Simulation summary

1. monoclinic indium aluminum gallium oxide In2AlGaO6 (Pm): PBE+D3(BJ) (remark: doubtful: it includes the strain energy of another functional's geometry) excess enthalpy over a mechanical mixture of R3m InAlO3 and R3m InGaO3 0.288 meV/atom